At the r²SCAN level, monazite-type BiPO4 [P21/c] shows a Young's modulus of 127 GPa.